{"formula": "Co2FeMnAs2", "sg": "Pmc21, #26", "xc": "r2SCAN", "volume [Å³/atom]": 12.9}
{"formula": "Mo2As3", "sg": "C2/m, #12", "xc": "r2SCAN", "volume [Å³/atom]": 17.4}
{"formula": "ZrMgNa2Se4", "sg": "P2/m, #10", "xc": "r2SCAN", "volume [Å³/atom]": 23.1}
{"formula": "HfPdNiAl", "sg": "P-6m2", "xc": "PET-OMat-S (machine-learned potential)", "volume [Å³/atom]": 15.8}
{"formula": "CuPt2Ti", "sg": "I4/mmm, #139", "xc": "MACE-MPA-0 (machine-learned potential)", "volume [Å³/atom]": 14.5}
{"formula": "Bi3Sr8SbO2", "sg": "Amm2, #38", "xc": "r2SCAN", "volume [Å³/atom]": 31.7}
{"formula": "Au4Pd3Ti2", "sg": "C2/m, #12", "xc": "PET-MAD-S 1.6 (machine-learned potential)", "volume [Å³/atom]": 16.0}
{"formula": "AlTi4SiC2", "sg": "P-6m2, #187", "xc": "PET-OMat-S (machine-learned potential)", "volume [Å³/atom]": 13.5}
{"formula": "Cu3Ag4", "sg": "C2/m, #12", "xc": "r²SCAN+SOC", "volume [Å³/atom]": 14.8}
{"formula": "Ni8Fe3Co", "sg": "Fmmm, #69", "xc": "HSE06", "volume [Å³/atom]": 11.2}
{"formula": "Pb4STeSe2", "sg": "P21/m, #11", "xc": "GFN1-xTB (tight binding)", "volume [Å³/atom]": 26.1}
{"formula": "TaW4Ir5", "sg": "P4/mmm", "xc": "PET-OMat-S (machine-learned potential)", "volume [Å³/atom]": 15.4}
{"formula": "ordered In0.25Al0.75Sb", "sg": "R3m, #160", "xc": "PBEsol", "volume [Å³/atom]": 30.6}
{"formula": "NiNbGe", "sg": "I4/mmm, #139", "xc": "PET-OMat-S (machine-learned potential)", "volume [Å³/atom]": 14.6}
{"formula": "AlZnBa2", "sg": "R3m, #160", "xc": "PET-MAD-S 1.6 (machine-learned potential)", "volume [Å³/atom]": 42.2}
{"formula": "ZnLaSi", "sg": "I-4m2, #119", "xc": "PBEsol", "volume [Å³/atom]": 21.6}